DFT results

Task: estimate the PET-OMAD-S (machine-learned potential) result for 4H-SiC (P6_3mc) (initial structure: P63mc).
Answer: energy relative to the R3m structure 0.15 meV/atom